First-principles data

crystal & symmetry & system & theory & remark & mean atomic volume [A^3/atom] \\
\hline
HfCrNb2C4 & C2/m & nonmagnetic calculation & DFT (PBEsol) & - & 11 \\
CI2Se4 & Pna2_1 & - & r2SCAN+D3(BJ) & doubtful: it relaxed to a cell whose proportions differ from the given one's by over 8% & 30 \\